Simulation summary

Q: What does PBEsol give for Ca2La3Si3 (P63/mcm, #193) (remark: the magnetic order is undecided)?
A: The maximum local moment m_max is 0.05 μB, the magnetization is 0.03 T and the modulus of the electron spin polarization P(EF) is 13 %.

Task: estimate the r2SCANh result for BeTiN2 (Pna21, #33).
Answer: calculated E_gap 3.4 eV

Task: estimate the HSE06 result for Zn3GaAl5Se10S2 (C2, #5).
Answer: calculated smallest direct band-gap energy Eg,dir 2.84 eV and calculated band gap including spin-orbit coupling 2.77 eV

Task: estimate the r2SCAN result for Sc3CoPt2 (Cmmm, #65).
Answer: formation energy per atom -1.0 eV atom⁻¹

Task: estimate the r2SCAN+U result for Mg3CoO4 (Pm-3m, #221).
Answer: bulk elastic modulus 174 GPa

Q: What does a hydrogen-like model (on r2SCAN+rVV10's band mass) give for an interstitial H atom (H_i) in ordered Hg0.8Cd0.2Se (I-4m2, #119) (remark: a hydrogen-like estimate)?
A: The ionization energy of the deepest defect level, measured from the nearer band edge is 0.00 eV and the position of the defect's donor level below E_CBM is 0.00 eV.

Task: estimate the r2SCAN result for the (001) surface of Ni12Zn9Sn2Ge (Cm) (slab: large).
Answer: hydrogen adsorption energy calculated with the r²SCAN functional -0.34 eV, oxygen adsorption energy calculated with the r²SCAN functional 0.84 eV and r²SCAN adsorption energy difference ΔE_H* − ΔE_O* -1.17 eV

Task: estimate the r2SCAN, against HSE06's band edges result for an interstitial H atom (H_i) in B4AsP3 (Pmn21, #31).
Answer: position of the defect's donor level below E_CBM 1.19 eV, acceptor charge transition level referenced to the VBM 0.95 eV, ionization energy of the deepest defect level, measured from the nearer band edge 0.75 eV and formation energy of H_i⁺ at the VBM 2.57 eV